Calculated properties

- zincblende MgSe, +1.2% shear strain between [001] and [110]: WC strain energy per atom 0.258 meV/atom, shear stress component 0.264 GPa
- LiNaAlGaS4 [I-4]: GGA-PBEsol elastic stiffness c33 39.82 GPa, elastic stiffness c44 25.85 GPa, highest Gamma-point phonon wavenumber of the calculated cell 442.3 cm-1, alloy formation enthalpy from the I-4 parent compounds LiNaAl2S4 and LiNaGa2S4 2.592 meV/atom, Hill-averaged Poisson ratio 0.338, isotropic aggregate VP 4.972 km/s
- MoGeSi [No. 123]: GGA-PBEsol ab-plane ρ × λ 56.25 10⁻¹⁶ Ω m², ρλ along the c-axis 34.36 10⁻¹⁶ Ω m², Hill-averaged Poisson ratio 0.173, isotropic aggregate VP 7.367 km/s, polycrystalline transverse sound velocity 4.631 km/s, elastic Debye temperature θD 629.2 K
- Ti2NiPtGe2 [No. 115]: MS0 cell volume per atom 16 Å³ per atom
- V3Pd2 [I4/mmm]: LDA cell volume per atom 13 Å³ per atom
- CuSiO3 [No. 51], -0.5% biaxial strain in the (001) plane: r2SCAN+rVV10 (remark: not the ground state) maximum local spin moment 0.695 Bohr magnetons
- La4Al3PtGe4 [No. 5]: HSE near-Fermi-level density of states (DOS, window half-width ≈ 0.4 eV) 0.351 states/eV per atom, alloy formation enthalpy from the I41md parent compounds LaAlGe and LaPtGe 2.024 meV/atom
- La2Pd2Ge [No. 71]: MACE-MPA-0 (machine-learned potential) E_f -0.8 eV atom⁻¹
- CdCl2-type MgCl2, +5.4% shear strain between [1-100] and [11-20]: r2SCAN+D3(BJ) frequency of the lowest Γ-point optical mode (negative values denote imaginary frequencies) 155.8 cm-1
- AlAsTe2 [No. 160]: GGA-PBEsol bulk modulus B0 41 GPa
- BaNiGe [No. 62]: r²SCAN E_f -0.5 eV atom⁻¹
- Ba2Y2O5 [No. 12]: r²SCAN low-frequency dielectric constant 17
- LaYCN2O2 [No. 156]: r²SCAN frequency of the lowest Γ-point optical mode (negative values denote imaginary frequencies) 104.5 cm-1, mean electronic dielectric constant ε∞ 3.903, mean long-wavelength refractive index 1.976, double refraction (ne − no) 0.289
- AlZn3 [No. 221], on the lattice of AlPd3: vdW-DF-cx near-Fermi-level density of states (DOS, window half-width ≈ 0.2 eV) 0.291 states/eV per atom, average Fermi velocity 13.56 10⁵ m/s
- RuRh2Al4 [No. 65]: GGA-PBEsol frequency of the lowest Γ-point optical mode (negative values denote imaginary frequencies) 98.10 cm-1, dimensionless electron–phonon coupling λel-ph 0.301, average distance an electron travels between collisions at 300 K 10.87 nm
- ZrNbN2 [No. 51]: GGA-PBEsol near-Fermi-level density of states (DOS, window half-width ≈ 0.2 eV) 0.441 states/eV per atom, Hill shear modulus 163.6 GPa, Hill-averaged Young's modulus 414.8 GPa, Hill-averaged Poisson ratio 0.268, isotropic aggregate VP 8.055 km/s, polycrystalline transverse sound velocity 4.537 km/s